DFT results

r2SCAN shifted to the HSE06 gap run on monoclinic TiBaSi2O7 in C2 finished: refractive index at 589 nm (along b) = 1.91, refractive index at 589 nm (at 25° from c) = 1.92, refractive index at 589 nm (at 17° from a) = 1.96
r²SCAN run on monoclinic CsNaN2O6 in C2/c finished: nearest neighbours (N–O) = 1.25 Å, nearest neighbours (Na–O) = 2.35 Å, nearest neighbours (Cs–O) = 3.07 Å